AgZn2AlS4 [I-42m]
functional: r2SCAN meta-GGA
B$_0$: 75 GPa

Ca3Al2O6 [R3c]
functional: HSE06 hybrid DFT
computed smallest direct gap: 5.61 eV
crystallographic density D$_x$: 3.01 g/cm^3
decomposition energy ΔE$_d$ (compound minus competing phases): 35 meV atom⁻¹
experimental value: Ca3Al2O6 (Pa-3): density 3.04 g/cm³ (293 K)

monoclinic Bi$_4$CaO$_9$ [#13]
functional: HSE06 hybrid DFT
computed smallest direct gap: 2.38 eV

orthorhombic RhLaGe$_2$ [#63]
functional: r2SCAN meta-GGA
phonon-limited resistivity at 300 K along the most conductive direction (r2SCAN): 20.92 μΩ·cm
r2SCAN electrical resistivity anisotropy ratio (max/min): 4.94
phonon-limited resistivity at 77 K from the Ziman formula (r2SCAN): 5.78 μΩ·cm
phonon-limited (1/ρ)(dρ/dT) at T = 300 K from r2SCAN: 0.351 % per K
r2SCAN Drude scattering time τ at 300 K: 7.4 fs
intraband plasma energy at the r2SCAN level: 4.62 eV

tetragonal CuLiO [#139]
functional: r2SCAN meta-GGA
r2SCAN-BTE κ$_l$ ∥ a at 300 K: 8.45 W/(m·K)
κ$_L$ along b at 300 K (r2SCAN, phonon BTE): 8.45 W/(m·K)
lattice thermal conductivity along [001] at 300 K obtained by solving the BTE with r2SCAN force constants: 6.59 W/(m·K)
phonon mean free path at 50% cumulative lattice thermal conductivity at 300 K (BTE, r2SCAN): 48.6 nm
direction-averaged phonon thermal conductivity of the isotopically pure crystal at 300 K from the Boltzmann transport equation with r2SCAN: 7.94 W/(m·K)
4-phonon to total scattering rate ratio for heat-carrying modes (phonon BTE, r2SCAN, 300 K): 13.5 %

tetragonal Be$_3$Ti$_5$ [#123]
functional: r2SCAN meta-GGA
crystallographic density D$_x$: 3.97 g/cm^3
decomposition energy ΔE$_d$ (compound minus competing phases): 56 meV atom⁻¹
energy of cohesion: 4.44 eV/atom
electronic DOS g(E$_F$): 0.60 per eV per atom

hexagonal Cu$_3$BaGe$_2$ [#191]
functional: r2SCAN meta-GGA
crystallographic density D$_x$: 7.07 g/cm^3
decomposition energy ΔE$_d$ (compound minus competing phases): 241 meV atom⁻¹
energy of cohesion: 3.65 eV/atom
electronic DOS g(E$_F$): 0.47 per eV per atom

orthorhombic PdK$_2$O$_2$ [#71]
functional: r²SCAN, harmonic
lowest Γ-point optical phonon frequency (r2SCAN, negative if imaginary): 101 cm-1
ω$_{max}$(Γ) (r2SCAN, no LO-TO splitting): 520 cm-1
softest cell-doubling zone-boundary phonon in r2SCAN (imaginary frequencies given as negative): 35 cm-1
phonon ω$_{min}$ (r2SCAN, negative if imaginary, else 0): 0 cm-1
highest r2SCAN phonon frequency: 604 cm-1
average phonon frequency (r2SCAN): 243 cm-1

HfTiIr6 [P4/mmm], (110) surface
functional: r2SCAN meta-GGA
work function Φ: 4.50 eV

2H-SnS$_2$
functional: G₀W₀@r²SCAN
onset energy of fast electron-initiated impact ionization (G0W0): 5.06 eV
computed E$_g$ (G0W0, as used in the ionization rates): 2.45 eV
onset energy of fast impact ionization for holes (G0W0): 3.7 eV
G_0W_0 lifetime τ$_e$ at E − E$_{CBM}$ = 15 eV: 0.64 fs
experimental value: band gap 2.28 eV (single crystal, 300 K, indirect, XPS and IPES)

β-TaON [#14], gap: HSE06, wavelength: 450, thickness: 500
functional: r²SCAN+rVV10 with independent particles and HSE06's gap, at 450 nm
refractive index at 450 nm (for photon energies below the direct gap): 2.94
birefringence at 450 nm (if below the direct band gap): 0.303

LaCuAsO [P4/nmm]
functional: HSE06 hybrid DFT
net magnetic moment μ: 0.00 μ_B/atom

monoclinic Hg$_3$SeS$_2$ [#9]
functional: r²SCAN, harmonic
lowest Γ-point optical phonon frequency (r2SCAN, negative if imaginary): 20 cm-1
ω$_{max}$(Γ) (r2SCAN, no LO-TO splitting): 271 cm-1
softest cell-doubling zone-boundary phonon in r2SCAN (imaginary frequencies given as negative): 15 cm-1
highest r2SCAN phonon frequency: 272 cm-1

hexagonal BiIn$_2$ [#194]
functional: G₀W₀@r²SCAN
reduction in band dispersion at E$_F$ by G₀W₀ corrections to r²SCAN: 2 %
occupied quasiparticle bandwidth from one-shot GW on r2SCAN: 7.27 eV
quasiparticle residue Z$_F$ at the Fermi surface in G₀W₀ starting from r2SCAN: 0.763

rhombohedral InSbTe$_3$ [#160]
functional: phonons at Γ and the response to a field (r²SCAN+rVV10)
ε$_{static}$ as supplied to AMSET: 71.5
effective polar optical phonon energy: 16 meV

orthorhombic In$_{11}$Ni$_6$La$_5$ [#65]
functional: phonons alone in r²SCAN, at 300 K
electronic mean free path ℓ at T = 300 K from r²SCAN, with any spin–orbit coupling correction included: 7.8 nm
resistivity due to phonon scattering at 300 K, calculated with the r2SCAN functional and any correction for spin-orbit interaction: 56.94 μΩ·cm